r2SCAN+rVV10 with HSE06 band edges predicts that the Pnma SnSe (100)/I41/amd NbBO4 (110) interface has a valence offset (film less substrate) of 3.78 eV and a conduction offset (film less substrate) of 0.457 eV.
r2SCAN+rVV10 with HSE06 band edges predicts that the F-43m BN (110)/F-43m TiCoSb (110) interface has a valence offset (film less substrate) of -1.95 eV and a conduction offset (film less substrate) of 2.44 eV.
r2SCAN+rVV10 with HSE06 band edges gives the Ia-3 Gd2O3 (110)/F-43m CdSe (110) interface (remark: 4f levels left out) a valence offset (film less substrate) of -0.996 eV and a conduction offset (film less substrate) of 3.00 eV.
r2SCAN+rVV10 with HSE06 band edges predicts that the C2/c Ta2O5 (100)/P21 Te2O5 (001) interface has a valence offset (film less substrate) of -0.0874 eV and a conduction offset (film less substrate) of 1.26 eV.
r2SCAN+rVV10 with HSE06 band edges gives the Fm-3m Li3Sb (111)/F-43m GaAs (111)B interface, fit 2 a valence offset (film less substrate) of 0.460 eV and a conduction offset (film less substrate) of 0.183 eV.
r2SCAN+rVV10 with HSE06 band edges gives the F-43m CdSe (110)/F-43m AlSb (110) interface a valence offset (film less substrate) of -1.11 eV and a conduction offset (film less substrate) of -1.28 eV.
r2SCAN+rVV10 with HSE06 band edges predicts that the P-3m1 Nd2O2Se (0001)/I4/mmm Li2CN2 (101) interface (remark: 4f levels left out) has a valence offset (film less substrate) of 0.824 eV and a conduction offset (film less substrate) of -1.11 eV.
r2SCAN+rVV10 with HSE06 band edges gives the Cmc21 Ge2ON2 (100)/R-3c InF3 (01-12) interface a valence offset (film less substrate) of 2.87 eV and a conduction offset (film less substrate) of 0.887 eV.